Task: estimate the GGA-PBE result for ordered Cs₀.₅Na₀.₅Cd₄Bi₃ (Pmmm, #47) (+1.5% biaxial strain in the (001) plane, other dimensions held).
Answer: average nearest-neighbor distance ⟨d_NN⟩ 3.162 Å, minimum first-shell distance around Cs 4.064 Å and longest Cs–X distance (X = first-shell neighbor) 4.982 Å

Task: estimate the GGA-PBE result for ordered AlP₀.₅As₀.₅ (P3m1, #156).
Answer: elastic-constant Debye temperature T_D 446.7 K

Task: estimate the GGA-PBE result for SiGe (Pmm2) (+1.6% biaxial strain in the (001) plane).
Answer: E_strain 4.685 meV atom⁻¹ and avg. in-plane stress (+ = tension) 2.155 GPa

Q: What does GGA-PBEsol give for FePd (Pm3̄m, #221) (at 1.5 GPa) (remark: not the ground state)?
A: The lattice parameter along the a axis is 2.992 Å, the mass density is 10.06 g/cm^3, the average nearest-neighbor distance ⟨d_NN⟩ is 2.591 Å and the closest interatomic contact involving palladium is 2.591 Å.

Task: estimate the GGA-PBEsol result for rock-salt ZrN (Fm-3m) (+0.75% uniaxial strain along [001]) (remark: without LO-TO splitting).
Answer: maximum zone-center phonon frequency (no LO-TO splitting) 503 cm^-1

Task: estimate the DFT-LDA result for ordered InTe₀.₅Se₀.₂₅S₀.₂₅ (P3m1, #156) (-3% biaxial strain in the (0001) plane).
Answer: direction-averaged hole mass m_h (harmonic mean) 0.295 mₑ

Q: What does r2SCAN meta-GGA give for HfSi₄CGe₄ (R3m, #160) (at 7.5 GPa)?
A: The volume strain ε_V is -7.622 %.

Task: estimate the GGA-PBE result for Ga₃PAs₂ (P3m1, #156) (+0.75% biaxial strain in the (0001) plane).
Answer: lattice parameter along the a axis 4.035 Å, unit-cell edge length c 9.780 Å, mass density 4.695 g/cm^3, average nearest-neighbor distance ⟨d_NN⟩ 2.442 Å, minimum first-shell distance around Ga 2.389 Å and longest Ga–X distance (X = first-shell neighbor) 2.487 Å